At the r2SCAN+rVV10 level, an N atom (in C8H20HfN2; bonded to 2 C and Hf; one of 2 alike) of the adsorbed product of the step O-H* + O-Hf(NEt2)3* → (O)2Hf(NEt2)2* + HNEt2 (earlier: Hf(NEt2)4 binds at O-H and loses NEt2 as HNEt2) on OH-terminated amorphous SiO2 (4.1 OH nm⁻²) (coverage 0.69 per nm²) (remark: one small patch, and a learned potential made the glass; the surface is metastable, as it has a lower form; the product may have lower forms) shows a min. N-C bond distance of 1.45 angstrom, a largest bond length d(N–C) of 1.46 angstrom, a N–Hf bond length of 2.01 angstrom and a perpendicular height above the outermost heavy atom of the adsorbate-free substrate of 0.6 angstrom.

According to r2SCAN+rVV10, an N atom (bonded to 2 C) of intact adsorbed 1,2,4-triazole on OH-terminated amorphous HfO2 (6.7 OH nm⁻²) (coverage 0.84 per nm²) (remark: one small patch, and a learned potential made the glass) has a min. N-C bond distance of 1.33 angstrom, a largest bond length d(N–C) of 1.35 angstrom and a perpendicular height above the outermost heavy atom of the adsorbate-free substrate of -0.4 angstrom.